First-principles data

Formula; Space group; Case; Theory; Remark; Result; measured
Sn3Ge3Si; Imm2; -; r2SCAN+SOC; -; DOS within ~0.4 eV of E_F 0.059 states/eV per atom; -
CdCoC2O6; R-3; -; r²SCAN; -; "calculated maximum gap around the Fermi energy 1.579 eV; calculated energy separation between the highest filled and lowest empty states 1.579 eV"; -
RuIrCo3; -; (010) thin film, film thickness ~7 Å, plane indexed on the ordered lattice; r²SCAN; -; net magnetic moment μ 1.6 μB/atom; -
(001) Sc2TiO5 surface; Cmcm; d_slab = 20.0 Å; PBEsol; -; electron affinity (EA) 4.2 eV; -
ordered NbWSe0.5Te3.5; P3m1; -; rMS-RPBEl; -; DOS within ~0.4 eV of E_F 0.505 states/eV per atom; -
Zr4TaC4; I4/m; -; SevenNet-0 (machine-learned potential); -; formation energy from the elements -0.8 eV atom⁻¹; -
ordered GaTe0.25Se0.25S0.5; Pm; -; HSE06+D3; -; calculated band gap 1.9 eV; -
CaAg3Ga3; P21/m; (010) surface, 6.5 Å film; HSE06; doubtful: it includes the strain energy of another functional's geometry; surface energy γ 0.8 J/m2; -
CsRb3Se12; P1; -; HSE06; -; calculated band gap 2.0 eV; -
MnNi4; C2/m; -; r²SCAN; -; "DOS within ~0.4 eV of E_F 1.000 states/eV per atom; spin polarization ratio near the Fermi energy -68.47 %; largest atomic spin magnetic moment 3.549 μ_B"; Ni0.8Mn0.2 (alloy): ordered moment = 0.98 μB (for Mn, 96 K, in 20 kOe field, neutron diffuse scattering)
ordered K2.5Na0.5P; P3m1; -; PBEsol; doubtful: the gap is so narrow that the bands may be inverted; hole effective mass m_h* harmonically averaged over directions 1.708 m₀; -
(110) ScPt2In surface; Fm-3m; d_slab = 4.6 Å; r²SCAN; doubtful; work function Φ 4.0 eV; -
Ga2AlN3; Cc; C_N (site 2 of 3), 1 out of 24; LDA; -; "total spin magnetic moment of the cell 0.995 μ_B; largest atomic spin magnetic moment 0.476 μ_B"; -
(11-20) HgAsP surface; P3m1; d_slab = 5.2 Å; PET-MAD-S 1.6 (machine-learned potential); -; surface energy γ 0.3 J/m2; -
(11-20) La2RhAs2 surface; P6_3/mmc; d_slab = 4.2 Å; HSE06; doubtful: it includes the strain energy of another functional's geometry; surface energy γ 1.0 J/m2; -
Sc3RhNi2Sn3; P-62m; -; PET-OMat-S (machine-learned potential); -; lowest ω_opt(Γ) (< 0 if imaginary) 93.19 cm^-1; -
ScOBr; -; neutral Br vacancy in a sheet, 24-atom cell; HSE12; -; electron affinity (EA) 3.0 eV; -
Ca2Mg6Y; P6/mmm; Ca_Mg⁰, 27-atom host supercell, chemical potentials taken from the elemental phases; r²SCAN; -; formation energy E_f 0.5 eV; -
Sr3MgY3S8; R-3m; Va_Sr⁰, cell size N_atoms = 30; r2SCAN+D3(BJ)-ATM; -; DOS within ~0.4 eV of E_F 0.000 states/eV per atom; -
Zr2TiNi; P4/mmm; -; r²SCAN; doubtful; lattice constant c 7.225 Å; -
B20 PdGa; -; -; HSEsol; -; DOS within ~0.2 eV of E_F 0.226 states/eV per atom; -
ordered BaGaAlSe3.5S0.5; Cm; -; PBEsol; -; cell volume per atom 28 Å3/atom; -
(001) BiAsS3 surface; Pnma; d_slab = 6.5 Å; HISS; -; calculated lowest direct band-gap energy E_dir 2.562 eV; -
Ba2CdAsBi; Cmc21; C substituting for As, 1 in 6; LDA; doubtful: it includes the strain energy of another functional's geometry; ΔE_sub 4.8 eV; -